First-principles data

PBEsol gives a neutral Si-on-Os antisite in FeSi-type OsSi (space group P213) (32-atom cell) (remark: doubtful: the moment doesn't fit the electron count, so bands are partly filled on this k-mesh) a total magnetization of the cell of 0.763 μ_B and a highest spin magnetic moment among all atomic sites of 0.057 μ_B.
PBE predicts that a substitutional Mg impurity at the Ga site in ordered In$_{0.25}$Ga$_{0.25}$Al$_{0.5}$N (space group Pm, monoclinic) (site fraction 1/4) (remark: doubtful) has a total magnetization of the cell of 0.303 μ_B and a highest spin magnetic moment among all atomic sites of 0.023 μ_B.